First-principles data

Within HSE06, the (100) surface of Sc3Ir2Ga4 (space group C2/m) (8.5 Å film) (remark: doubtful: it includes the strain energy of another functional's geometry) is found to have a surface formation energy of 1.7 J m⁻².
Within rVV10, a Ru atom occupying a Se lattice site (site 2 of 2) in γ-GaSe (space group No. 160) (substituted fraction x = 1/14) is found to have a substitution energy of 4.0 eV.
The (100) face of AlB₂N₂P (space group No. 119) (film 4.5 angstroms in thickness) was studied in r²SCAN, where its surface formation energy equals 1.8 J m⁻².
Within r2SCAN+SOC, a Ga atom occupying an As lattice site in ordered Sc₅Sb₁.₅As₁.₅ (space group No. 189) (substituted fraction x = 1/6) (remark: doubtful: it includes the strain energy of another functional's geometry) is found to have a substitution energy of 1.2 eV.
Within HSE06, Ir3CuAl4 (space group P4/mmm) is found to have a calculated bandgap of 0.0 eV.
Al₁₀PtNiTi₂ (space group No. 139) was studied in EAM (force field) (remark: doubtful: it relaxed to a cell whose proportions differ from the given one's by over 8%), where its atomic volume equals 17 Å3/atom.
Within BEEF-vdW, GaCo₂Ge (space group No. 225) is found to have a N(E) within ~0.4 eV of EF of 0.486 states/eV per atom, a spin polarization around the Fermi energy of 11.15 % and a largest on-site spin moment of 0.639 μB.
The (111) face of L12 Rh₃Ta (film 13.3 angstroms in thickness) was studied in PBEsol, where its work function Φ equals 5.1 eV.
Ir₄MnCa₂P₃ (space group No. 115) was studied in PBEsol (remark: not the ground state), where its ΔHf equals -0.7 eV/atom.
A sheet of C3NH5Br (space group P-1) (2 layers) was studied in HSE06+D3, where its energy of cleavage equals 0.2 J m⁻².
Within r²SCAN, the (112̄0) face of InCaCsBr₆ (space group No. 149) (film 7.2 angstroms in thickness) is found to have an IP of 7.1 eV.
Within PBEsol, Ga₂Ru₂YC (space group No. 123) is found to have a N(E) within ~0.4 eV of EF of 0.446 states/eV per atom.
Within HSE06, neutral antisite Sb on the Te sublattice (site 1 of 2) in SnLa₈Sb₃Te₄ (space group No. 166) (32-site supercell) is found to have a N(E) within ~0.4 eV of EF of 0.287 states/eV per atom.
OsCs₂Cl₆ (space group No. 225) was studied in AM05, where its N(E) within ~0.2 eV of EF equals 0.745 states/eV per atom, its spin polarization around the Fermi energy equals -99.96 % and its largest on-site spin moment equals 1.375 μB.
A neutral Ga interstitial in Ca2Ga7Ge (space group P-4m2) (30-atom cell) was studied in r²SCAN, where its maximum atomic displacement in the host lattice equals 0.800 Å.
Ir₈Ru₂Fe (space group No. 8) was studied in HSE06 (remark: not the ground state; doubtful: it includes the strain energy of another functional's geometry), where its ΔHf equals -0.1 eV/atom.